acid dissociation [Pd(OH)(H2O)3]⁺ ⇌ [Pd(OH)2(H2O)2] + H⁺ in water by ωB97M-V/SMD//B3LYP-D4 with 12 explicit outer waters (remark: this method missed its lab check; the method's mean absolute error on like measurements is 1.6 log units) -> pKa at 25 °C 4.9, standard Gibbs energy of reaction at 25 °C 28.0 kJ/mol
AlN(0001) with NH2 and NH3 coadsorbed in a 3:1 ratio and occupying all top-layer Al sites, band of the scissor of NH2 bonded to Al (the higher in wavenumber of 2 such; 2 modes per cell), lateral cell size 1.0 nm² by GGA-PBEsol (remark: not checked against measurements; the slab has an unscreened polarization field) -> infrared intensity (per cell, field normal to the surface) 0.0 km/mol
the gas-phase dissociative electron attachment e⁻ + CH3CF2CH3 → CH3CF2CH2 + H⁻, parent molecule: 2,2-difluoropropane by PBE0-D3(BJ)//ωB97X-D3(BJ) (remark: not checked against measurements) -> thermochemical threshold energy at 0 K 3.71 eV
beta-Ga2O3 (space group C2/m), As on O's site, threefold (two tetrahedral Ga neighbors) O site, charge +1, no free-carrier scattering, 1e20 defects/cm³, averaged over directions by r2SCAN + T-matrix and Boltzmann transport (remark: this method missed its lab check on dopants that give free carriers; the defect's scattering is probably a little low; probably a little high, from the phonon mesh) -> reduction of the lattice thermal conductivity at 300 K 25 %, added thermal resistivity at 300 K 18 m K/kW
Ir4Si5 (space group P2_1/m), geometry optimized at the r²SCAN level, axis convention b < a < c by GGA-PBEsol -> mean Fermi velocity 6.86 ×10⁵ m/s
isolated system of one neutral beryllium atom and one neutral calcium atom, lowest potential curve found, separated-atom asymptote set to zero by scalar-relativistic r2SCAN (remark: not checked against measurements) -> interaction energy (1.3 Å apart) 9.043 eV, interaction energy (1.4 Å apart) 6.745 eV, interaction energy (1.5 Å apart) 5.157 eV, interaction energy (1.6 Å apart) 3.983 eV, interaction energy (1.8 Å apart) 2.361 eV, interaction energy (2 Å apart) 1.396 eV
YNi2Si2 (space group I4/mmm), single-crystalline, (111) top surface, in-plane current with I ⟂ [1-10], specularity parameter p = 0 at all surfaces by r2SCAN + a Boltzmann size-effect model (remark: not checked against measurements; its bulk resistivity comes from a calculation that missed its lab check) -> square-wire resistivity at 295 K (5 nm wide) 26.9 μΩ cm, square-wire resistivity at 295 K (10 nm wide) 19.5 μΩ cm, square-wire resistivity at 295 K (20 nm wide) 15.9 μΩ cm
a C dangling bond (backed by three Si) near the interface of SiO2 on the polar faces of 4H-SiC, 1.0 Å into the 4H-SiC from interface 2, the C face, (000-1), of 4H-SiC against SiO2 by r²SCAN (remark: one site in one model; shallow levels aren't counted) -> stable charge with the Fermi level at the VBM of 4H-SiC 0.00 e, stable charge with the Fermi level at the CBM of 4H-SiC -1 e
lone yttrium atom on a free-standing one-layer 1H-MoS2 membrane with a small pore of two neighbouring missing S columns by rev-vdW-DF2 on r2SCAN+rVV10 geometries (remark: the same calculation in r2SCAN+rVV10 missed its lab check) -> energy relative to the free atom (at the transition state for passing through) -2.75 eV, energy relative to an adatom on the pristine sheet (at the transition state for passing through) -0.22 eV
insertion reaction MoO2I2 + SiCl2 → MoO2(SiCl2I)I in the gas phase by transition-state theory with Eckart tunneling on PW6B95-D3(BJ)//ωB97X-D3(BJ) (remark: the same calculation in ωB97M-V missed its lab check on rates; a lower saddle may exist; overstated, as the saddle lies below the reactants; may be far slower at low pressure) -> log10 of the rate constant in cm³ molecule⁻¹ s⁻¹ (100 °C, high-pressure limit) -9.6, log10 of the rate constant in cm³ molecule⁻¹ s⁻¹ (200 °C, high-pressure limit) -9.6, log10 of the rate constant in cm³ molecule⁻¹ s⁻¹ (300 °C, high-pressure limit) -9.6, log10 of the rate constant in cm³ molecule⁻¹ s⁻¹ (400 °C, high-pressure limit) -10.0
amorphous phase of In-Ga-Zn-O with 4:1:1 cation stoichiometry, O atom (bonded to 4 In at 2.16 to 2.19 Å), pristine structure from quench run 1 by HSE06 on r2SCAN geometries (remark: such values missed their lab check; a learned potential made the glass) -> quadrupole coupling C_Q of ¹⁷O -0.81 MHz
Cl in the symmetric tilt Σ3(112)/[1-10] GB of fcc Cu, area per solute atom of 0.63 nm² by r²SCAN (remark: not checked against measurements) -> free-surface segregation energy from a substitutional site in bulk Cu (negative if bound) (solute left where the cleavage finds it) -3.54 eV